TiICl$_2$ in C2/m, #12, bands: r2scan
functional: constrained RPA (on r²SCAN's bands without spin)
repulsion U in the frontier d bands by constrained RPA: 3.6 eV
Hund's coupling J in the frontier d bands by constrained RPA: 0.39 eV
ratio U/W of the frontier d bands by constrained RPA: 4.24
ratio of the cost of moving an electron between two ions to its orbitals' spread by hopping: 3.24

AgCO$_3$ in Pmn2$_1$, #31
functional: constrained RPA (on PBEsol's bands without spin)
repulsion U in the frontier d bands by constrained RPA: 2.7 eV
ratio U/W of the frontier d bands by constrained RPA: 1.61
ratio of the cost of moving an electron between two ions to its orbitals' spread by hopping: 1.60

YCrB$_2$O$_6$ in R$\bar{3}$, #148
functional: constrained RPA (on PBEsol's bands without spin)
repulsion U in the frontier d bands by constrained RPA: 4.2 eV
Hund's coupling J in the frontier d bands by constrained RPA: 0.48 eV
ratio U/W of the frontier d bands by constrained RPA: 10.92
ratio of the cost of moving an electron between two ions to its orbitals' spread by hopping: 18.16

CuOHCl in P2$_1$/c, #14
functional: constrained RPA (on PBEsol's bands without spin)
repulsion U in the frontier d bands by constrained RPA: 3.1 eV
Hund's coupling J in the frontier d bands by constrained RPA: 0.38 eV
ratio U/W of the frontier d bands by constrained RPA: 2.31
ratio of the cost of moving an electron between two ions to its orbitals' spread by hopping: 2.40

CrK$_2$Cl$_6$ in Fm$\bar{3}$m, #225
functional: constrained RPA (on PBEsol's bands without spin)
repulsion U in the frontier d bands by constrained RPA: 3.5 eV
Hund's coupling J in the frontier d bands by constrained RPA: 0.38 eV
ratio U/W of the frontier d bands by constrained RPA: 9.36
ratio of the cost of moving an electron between two ions to its orbitals' spread by hopping: 6.45

VO$_2$ in P2$_1$/c, #14
functional: constrained RPA (on PBEsol's bands without spin)
repulsion U in the frontier d bands by constrained RPA: 3.0 eV
Hund's coupling J in the frontier d bands by constrained RPA: 0.39 eV
ratio U/W of the frontier d bands by constrained RPA: 1.20
ratio of the cost of moving an electron between two ions to its orbitals' spread by hopping: 1.62

VSiO$_3$ in R$\bar{3}$, #148, bands: r2scan
functional: constrained RPA (on r²SCAN's bands without spin)
repulsion U in the frontier d bands by constrained RPA: 5.1 eV
Hund's coupling J in the frontier d bands by constrained RPA: 0.48 eV
ratio U/W of the frontier d bands by constrained RPA: 2.07

MoF$_3$ in Cmmm, #65, bands: r2scan
functional: constrained RPA (on r²SCAN's bands without spin)
repulsion U in the frontier d bands by constrained RPA: 6.2 eV
Hund's coupling J in the frontier d bands by constrained RPA: 0.41 eV
ratio U/W of the frontier d bands by constrained RPA: 3.58
ratio of the cost of moving an electron between two ions to its orbitals' spread by hopping: 4.52

FeLiO$_2$ in Pna2$_1$, #33, bands: r2scan
functional: constrained RPA (on r²SCAN's bands without spin)
repulsion U in the frontier d bands by constrained RPA: 5.4 eV
Hund's coupling J in the frontier d bands by constrained RPA: 0.47 eV
ratio U/W of the frontier d bands by constrained RPA: 1.81
ratio of the cost of moving an electron between two ions to its orbitals' spread by hopping: 4.04

orthorhombic CuHCl₂F in Pnma, bands: r2scan
functional: constrained RPA (on r²SCAN's bands without spin)
repulsion U in the frontier d bands by constrained RPA: 2.6 eV
ratio U/W of the frontier d bands by constrained RPA: 1.64
ratio of the cost of moving an electron between two ions to its orbitals' spread by hopping: 1.78

perovskite VRbF$_3$, bands: r2scan
functional: constrained RPA (on r²SCAN's bands without spin)
repulsion U in the frontier d bands by constrained RPA: 7.4 eV
Hund's coupling J in the frontier d bands by constrained RPA: 0.50 eV
ratio U/W of the frontier d bands by constrained RPA: 6.96
ratio of the cost of moving an electron between two ions to its orbitals' spread by hopping: 8.33

CoF$_3$ in C2/c, #15, bands: r2scan
functional: constrained RPA (on r²SCAN's bands without spin)
repulsion U in the frontier d bands by constrained RPA: 5.7 eV
Hund's coupling J in the frontier d bands by constrained RPA: 0.52 eV
ratio U/W of the frontier d bands by constrained RPA: 1.30

CoLaO$_3$ in Pnma, #62
functional: constrained RPA (on PBEsol's bands without spin)
repulsion U in the frontier d bands by constrained RPA: 3.3 eV
Hund's coupling J in the frontier d bands by constrained RPA: 0.44 eV
ratio U/W of the frontier d bands by constrained RPA: 0.78
ratio of the cost of moving an electron between two ions to its orbitals' spread by hopping: 1.37

VCl$_2$ in Fd$\bar{3}$m, #227
functional: constrained RPA (on PBEsol's bands without spin)
repulsion U in the frontier d bands by constrained RPA: 3.2 eV
Hund's coupling J in the frontier d bands by constrained RPA: 0.40 eV
ratio U/W of the frontier d bands by constrained RPA: 2.08
ratio of the cost of moving an electron between two ions to its orbitals' spread by hopping: 2.61

tetragonal Na₂CoF₆ in P4₂/mnm, bands: r2scan
functional: constrained RPA (on r²SCAN's bands without spin)
repulsion U in the frontier d bands by constrained RPA: 5.9 eV
Hund's coupling J in the frontier d bands by constrained RPA: 0.42 eV
ratio U/W of the frontier d bands by constrained RPA: 1.91
ratio of the cost of moving an electron between two ions to its orbitals' spread by hopping: 17.82

K2NbI4F2 in I4/mmm, bands: r2scan
functional: constrained RPA (on r²SCAN's bands without spin)
repulsion U in the frontier d bands by constrained RPA: 3.3 eV
ratio U/W of the frontier d bands by constrained RPA: 7.20
ratio of the cost of moving an electron between two ions to its orbitals' spread by hopping: 7.32